First-principles data

Compound, Theory, Remark, D_0 [eV]
the gas-phase dissociation SnCl(NH2) → Sn(NH2) + Cl, B2GP-PLYP-D3(BJ)//ωB97X-D3(BJ), not checked against measurements, 4.08
cleavage of the Ge(OH)3–Cl bond in gas-phase GeCl(OH)3, PBE0-D3(BJ)//ωB97X-D3(BJ), not checked against measurements, 4.05
the gas-phase dissociation SiH(NSi2H6) → SiH + NSi2H6, CCSD(T)//ωB97X-D3(BJ), not checked against measurements, 4.69
bond scission in a free InCl2(NH3) molecule to form InCl2 and NH3, CCSD(T)//ωB97X-D3(BJ), not checked against measurements, 0.89
the gas-phase dissociation InH(NMe2) → In(NMe2) + H, ωB97M-V//ωB97X-D3(BJ), not checked against measurements, 1.11
the gas-phase dissociation Y(EtCp)2 → Y(EtCp) + EtCp, r2SCAN-D4//ωB97X-D3(BJ), not checked against measurements; a ground state's spin is unsure, 4.35
gas-phase dissociation RuCp(allyl) → Ru(allyl) + Cp, B2GP-PLYP-D3(BJ)//ωB97X-D3(BJ), not checked against measurements, 4.66
the gas-phase dissociation ZnEt(NMe2) → Zn(NMe2) + C2H5, ωB97M-V//ωB97X-D3(BJ), not checked against measurements, 2.99
the gas-phase dissociation AlMe2(AsH3) → AlMe2 + AsH3, PBE0-D3(BJ)//ωB97X-D3(BJ), not checked against measurements, 0.37
gas-phase dissociation SiMeCl2 → SiCl2 + CH3, r2SCAN-D4//ωB97X-D3(BJ), not checked against measurements, 2.13
gas-phase dissociation InMe2(vinyl) → InMe2 + C2H3, CCSD(T)//ωB97X-D3(BJ), not checked against measurements, 3.11
cleavage of the InCl2–H bond in gas-phase InHCl2, r2SCAN-D4//ωB97X-D3(BJ), not checked against measurements, 2.73
cleavage of the TaCl2Br–Cl bond in gas-phase TaCl3Br, CCSD(T)//ωB97X-D3(BJ), not checked against measurements; a ground state's spin is unsure, 4.40
cleavage of the OsO3F–F bond in gas-phase OsO3F2, PBE0-D3(BJ)//ωB97X-D3(BJ), not checked against measurements, 2.93
gas-phase dissociation ZrCpH → ZrCp + H, B2GP-PLYP-D3(BJ)//ωB97X-D3(BJ), not checked against measurements; a ground state's spin is unsure, 3.24
the gas-phase dissociation HfOCl → HfCl + O, r2SCAN-D4//ωB97X-D3(BJ), not checked against measurements, 7.89